Computed values

r²SCAN+rVV10 predicts that the band of the wag of BH2 bonded to Ge (one mode per cell) at the reacting site after the step BH3(g) → BH2* + H* (at two bonded surface atoms (bare Ge and bare Ge)) on Si(110) with adsorbed H covering the rest of the surface (1.3 nm² cell) (remark: not checked against measurements; the product may have lower forms) has an IR band intensity per simulation cell (electric field along the surface normal) of 2.0 km/mol.

r²SCAN+rVV10 gives the band of the wag of NH2 bonded to Ru and Si (mixed with the twist of NH2 bonded to Ru and Si; one mode per cell) at the reacting site after the step Ru(chd)(CO)3 → Ru(chd)(CO)2* + CO (chd = 1,3-cyclohexadiene) on (0001)-oriented β-Si3N4 with 6.0 NH2 and 6.0 NH surface species per nm² (1.5 nm² cell) (remark: not checked against measurements; the product may have lower forms) an IR band intensity per simulation cell (electric field along the surface normal) of 60 km/mol.

GGA-PBEsol gives the band of the Ge-S stretch of S bonded to Ge and Hf (mixed with the Hf-S stretch of S bonded to Ge and Hf; one mode per cell) at the reacting site after the step S-H* + Hf(NMe2)4 → S-Hf(NMe2)3* + HNMe2 on Ge(100)-(2×1):H,SH (one of each per dimer, SH at the same end of every dimer in a row) (1.3 nm² cell) (remark: not checked against measurements; the product may have lower forms; rough, from few k-points) an I_IR per cell (in-plane, x + y) of 7.5 km/mol.

GGA-PBEsol predicts that the band of the bend of OH bonded to Hf and Si (one mode per cell) at the reacting site after the step Hf-O-H* + GaMe3 → Hf-O-GaMe2* + CH4 (earlier: HfCl4 binds at O-H and loses Cl as HCl, then H2O replaces the grafted group's Cl with OH, releasing HCl (three times)) on OH-terminated α-cristobalite SiO2(101) with 4.9 single Si-OH groups per nm² (1.6 nm² cell) (remark: not checked against measurements; the product may have lower forms) has an IR band intensity per simulation cell (electric field along the surface normal) of 20 km/mol.

GGA-PBEsol predicts that the band of the torsion of CH3 bonded to N (one mode per cell) at the reacting site after the step SiMe3(NMe2) → SiMe3* + NMe2* on (2×1)-O on Mo(110), 0.5 ML, threefold hollow adsorption (1.1 nm² cell) (remark: not checked against measurements; the product may have lower forms) has an IR band intensity per simulation cell (electric field along the surface normal) of 0.3 km/mol.

rev-vdW-DF2 gives the band of the C-H stretch of CH bonded to two C and Pt (4 modes per cell) at the reacting site after the step Pt(MeCp)Me3 → C9H15Pt* + H* (Pt(MeCp)Me3 dissociates at a C-H bond of the ring's methyl) on Ru(0001) + 1/4 ML O (hcp hollows, 2×2) (1.0 nm² cell) (remark: not checked against measurements; the product may have lower forms) an IR band intensity per simulation cell (electric field along the surface normal) of 0.2 km/mol.

GGA-PBEsol gives the band of the bend of OH bonded to two Hf (the 3rd highest in wavenumber of 5 such; 2 modes per cell) at the reacting site after the step O-H* + TiCl4 → O-TiCl3* + HCl on hydroxylated (-111) surface of monoclinic HfO2 with 2.3 terminal OH/nm² and 2.3 bridging OH/nm² (1.3 nm² cell) (remark: not checked against measurements; the product may have lower forms; rough, from few k-points) an I_IR per cell (in-plane, x + y) of 280 km/mol.

rev-vdW-DF2 predicts that the band of the skeletal bend at SiH2 bonded to N and O (mixed with the skeletal bend at C bonded to three C and N; rock of CH3 bonded to C; one mode per cell) at the reacting site before the step O-H* + O-SiH2(NHtBu)* → (O)2SiH2* + tBuNH2 (earlier: SiH2(NHtBu)2 binds at O-H and loses NHtBu as tBuNH2) on amorphous InGaZnO4 slab bearing 6.9 OH per square nanometer of surface (1.2 nm² cell) (remark: not checked against measurements; one small patch, and a learned potential made the glass) has an IR band intensity per simulation cell (electric field along the surface normal) of 1.5 km/mol.

GGA-PBEsol gives the band of the Si-O stretch of O bonded to three La and Si (mixed with the symmetric N-C stretch of CH3 bonded to N; the higher in wavenumber of 2 such; one mode per cell) at the reacting site after the step SiMe3(NMe2) → SiMe3* + NMe2* on clean (0001) facet of hexagonal La2O3 (1.2 nm² cell) (remark: not checked against measurements; the product may have lower forms; rough, from few k-points) an I_IR per cell (in-plane, x + y) of 10 km/mol.

rev-vdW-DF2 gives the band of the torsion of CH3 bonded to N (mixed with the skeletal bend at Ir bonded to 9 Ir and N; skeletal bend at N bonded to two C and two Ir; one mode per cell) at the reacting site after the step SiMe3* → SiMe2* + Me* (earlier: SiMe3(NMe2) dissociates at its bond to NMe2) on bare Ir(111) (1.0 nm² cell) (remark: not checked against measurements; the product may have lower forms) an IR band intensity per simulation cell (electric field along the surface normal) of 0.0 km/mol.

r²SCAN+rVV10 predicts that the band of the Al-O stretch of OH bonded to two Al (mixed with the bend of OH bonded to two Al; one mode per cell) at the reacting site after the step O-H* + SiPh(OMe)3 → O-SiPh(OMe)2* + MeOH on hydroxylated α-Al2O3(0001) (15.3 bridging OH/nm²) (1.4 nm² cell) (remark: not checked against measurements; the product may have lower forms; less sure, as it couples to atoms that were held) has an IR band intensity per simulation cell (electric field along the surface normal) of 11 km/mol.

GGA-PBEsol predicts that the band of the O-H stretch of weakly hydrogen-bonded OH bonded to Al and Mo (one mode per cell) at the reacting site after the step O-H* + MoO2Cl2 → O-MoO2Cl* + HCl on saturated AlN(10-10) with one Al–OH bond per topmost Al and one N–H bond per topmost N (0.9 nm² cell) (remark: not checked against measurements; the product may have lower forms) has an IR band intensity per simulation cell (electric field along the surface normal) of 4.9 km/mol.

r²SCAN+rVV10 predicts that the band of the scissor of SiH2 bonded to C and Si (one mode per cell) at the reacting site after the step SiH3CH3(g) → SiH2CH3* + H* (at the two atoms of one dimer (bare Si and bare Si)) on clean Si0.25Ge0.75(001)(2×1) (2.5 nm² cell) (remark: not checked against measurements; the product may have lower forms) has an IR band intensity per simulation cell (electric field along the surface normal) of 2.9 km/mol.

r²SCAN+rVV10 gives the band of the Mo-Cl stretch of Cl bonded to Mo (one mode per cell) at the reacting site after the step MoO2Cl2 → MoO2Cl* + Cl* on clean (111) surface of platinum (1.1 nm² cell) (remark: not checked against measurements; the product may have lower forms) an IR band intensity per simulation cell (electric field along the surface normal) of 22 km/mol.